Computed values

zinc-blende SiGe (space group F-43m), interstitial C, an ordered alloy, charge -1, spin 1/2, about Cs symmetry, nucleus: Ge with 4 Si at 2.42 to 2.51 Å, 3.45 Å from the atom with the most spin by r2SCAN on HSE06 geometries (remark: the isotropic part lacks core polarization) => isotropic ⁷³Ge hyperfine coupling a -37.5 MHz, axial ⁷³Ge hyperfine coupling b (A∥ = a + 2b) 1.22 MHz